First-principles data

Compound; Case; Functional; Remark; Areal Bader charge density of the bottom Ir [e/nm²]; Bader charge per area on the TaN (positive = electron deficit) [e/nm²]; net Bader charge per unit area of the upper Ir [e/nm²]
the fcc Ir(111) / 7 atomic planes of N-terminated rock-salt TaN(111) / fcc Ir(111) junction; listed from the bottom up, matched at 4:3:4 surface cells, strained by up to 0.7%, each crystal's close-packed rows turned from the last one's by 30° then 30°, the two leads aligned; r2SCAN; "an idealized interface; a layer is distorted or partly rebuilt"; -5.6; 11.3; -5.6